Simulation summary

VIrCo (No. 194) | MACE-MPA-0 (machine-learned potential) | formation energy: -0.36 eV/atom
Ta2S5 (No. 15) | r2SCAN+D3(BJ)-ATM (remark: without LO-TO splitting) | highest optical phonon frequency at Γ: 464 cm-1
CsCaLaI6 (No. 149) | PET-MAD-S 1.6 (machine-learned potential) | elastic stiffness coefficient c44: 4.11 GPa | Poisson's ratio νH in the Hill approximation: 0.343 | longitudinal wave speed cL in a polycrystal: 1.833 km/s | polycrystalline transverse sound velocity: 0.897 km/s | Debye temperature (elastic): 79.19 K
ZrAgIn2 (No. 123) | PBEsol | Debye temperature (elastic): 292.3 K
RuLiO3 (No. 47) | MACE-MPA-0 (machine-learned potential) | frequency of the lowest Γ-point optical mode (negative values denote imaginary frequencies): 108.4 cm-1
Pd3Pt3Cu2 (No. 71) | EAM (force field) | compression modulus: 215 GPa
Th2N2Se (No. 164), uniaxially strained by +1% along [1-100] | PBEsol+SOC | total energy per atom referenced to zero strain: 0.900 meV atom⁻¹ | σ (uniaxial, tension positive): 1.475 GPa
Lu6AlGaN2 (No. 225) | PET-OMat-S (machine-learned potential) | compression modulus: 95 GPa
InAl6P7 (R3m) | PBEsol | cell length a: 3.908 angstrom | c-axis lattice parameter: 67.07 angstrom | ρ_calc: 2.772 g/cc | average nearest-neighbor distance: 2.375 angstrom
Rb2CuAuO4 (No. 38) | DD-r2SCANH | calculated minimum direct band gap: 4.435 eV
BaAgI2Br (No. 5) | PBEsol | compression modulus: 21 GPa
TiZr2Ru (No. 139) | r2SCAN | electrical resistivity at 300 K: 38.0 μΩ cm
AgCoP (No. 216) | MACE-MPA-0 (machine-learned potential) (remark: without LO-TO splitting) | highest optical phonon frequency at Γ: 266 cm-1
LaBiO2Cl2 (No. 99) | r2SCAN-L | conduction-band effective mass: 0.34 m₀
HfCuGe (No. 187), in the unit cell of HfCuSn | PBEsol | ρλ figure of merit for c-axis transport: 25.32 10⁻¹⁶ Ω m²
K4ZnSb2 (No. 166) | r2SCAN+D4 | conduction-band effective mass: 0.25 m₀
Cs5AgO2Te (No. 123) | PBEsol (remark: doubtful) | mean electronic dielectric constant ε∞: 3.814 | n_avg (long-wavelength limit, mean over directions): 1.953
TiNi2Al3 (No. 123) | r2SCAN | mean atomic volume: 13.1 Å3/atom
CrCu3As2 (No. 115) | PBEsol | near-Fermi-level density of states (DOS, window half-width ≈ 0.2 eV): 0.518 states/eV per atom | spin polarization P close to the Fermi level: 41.79 % | arithmetic mean of the Voigt and Reuss shear moduli: 30.88 GPa | Young's modulus (Voigt–Reuss–Hill average): 85.51 GPa | elastic stiffness coefficient c11: 184.1 GPa | elastic stiffness coefficient c12: 72.02 GPa
YScO3 (No. 161) | HSE06 | formation energy: -3.76 eV/atom
Mg2La2Ag3AuIn2 (No. 5), in the unit cell of Mg2La2Ag3AuAl2 | TM | near-Fermi-level density of states (DOS, window half-width ≈ 0.2 eV): 0.709 states/eV per atom
CdHg5S2Se4 (No. 1) | CAM-B3LYP | calculated minimum direct band gap: 2.467 eV
CdHg6S7 (R3m) | PBEsol0 | mean atomic volume: 24.9 Å3/atom
La2NiCu (No. 38) | PBEsol | formation energy: -0.20 eV/atom